monoclinic Y4CoNi3Sn2 (#8) | DFT-HSE06 (remark: doubtful: it includes the strain energy of another functional's geometry) | mixing energy relative to Y2Ni2Sn and Y2Co2Sn in the Cmmm structure 88.43 meV/atom